Calculated properties

crystal  space group  case  functional  result  experiment
In2BAlN4(100) slab  I-4  6.8-Å-thick slab  PBEsol  mean distance to the closest neighbouring atom 1.675 Å; z_max − z_min of the slab's atomic positions 5.933 Å; min. internuclear distance 1.355 Å  -
rutile VO2(001) slab  P4_2/mnm  7.0-Å-thick slab  PBE+D2  calculated bandgap energy 0.0 eV  bulk VO2 (P21/c): band gap = 0.6 eV